Calculated properties

Compound & Space group & Case & Theory & Thermopower at 900 K for a doping level of 1e+18 cm⁻³ [μV K⁻¹] & Thermopower at 900 K for a doping level of 1e+19 cm⁻³ [μV K⁻¹] & Thermopower at 900 K for a doping level of 1e+20 cm⁻³ [μV K⁻¹] \\
\hline
Cu2HgSnSe3S & Cm & electrons & HSE06 + SOC & -188 & -159 & -85 \\